Calculated properties

Ge2NbOF7 [P21, No. 4], (10-1) surface plane | r²SCAN+rVV10 | surface energy 0.15 J/m2
WN2 [Fd-3m] | r²SCAN+rVV10 | shear modulus 28 GPa | Young's modulus 78 GPa
BeGeAs2 [P41212, No. 92], hydrogen interstitial | r²SCAN, against HSE06's band edges | defect's donor level, below the conduction-band bottom 0.28 eV | defect's deepest level, from the nearer band edge 0.28 eV | defect's acceptor level, above the valence-band top 0.68 eV | formation energy of interstitial H⁺ at the valence-band top 1.25 eV
Zr5Ge4 [R3, No. 146] | r2SCAN meta-GGA | volume 20.4 Å³/atom
NdThCN [P4/nmm, No. 129] | r2SCAN meta-GGA (remark: 4f moments left out) | net moment 0.00 μB/atom
MgRu30Zn4Si [P-1, No. 2] | r2SCAN meta-GGA | volume 13.6 Å³/atom
TiZn2Al [P4/mmm, No. 123] | r2SCAN meta-GGA | bulk modulus 116 GPa
pyrochlore yttrium pyrogermanate [Fd-3m, No. 227] | r2SCAN meta-GGA | shear modulus 124 GPa | Young's modulus 312 GPa